DFT results

r2SCAN+rVV10 gives the etch step SF6(g) → 2 F (each on 1 Si) + SF4 (on 1 Ni), where the SF4 is held only through its F, with no bond from its S to the surface (SF6 breaking its S-F bond) on clean NiSi(010) (Pnma setting, b the shortest axis) (1.13 nm² supercell) (remark: a structure isn't fully relaxed; the surface is metastable, as it has a lower form) a r(F-S) at the TS, bond broken of 1.76 Å and a lower bound on the imaginary frequency of the first-order saddle point of 433 cm^-1. r2SCAN+rVV10 predicts that the etch step SF4(g) → F (on 1 Mg) + SF3 (on 2 Mg and 1 O) (SF4 breaking its S-F bond) on uncovered MgO (100) crystal face (cell area 1.41 nm²) (remark: the saddle covers only a later part of the step) has a scissile F–S bond length in the transition structure of 2.57 Å.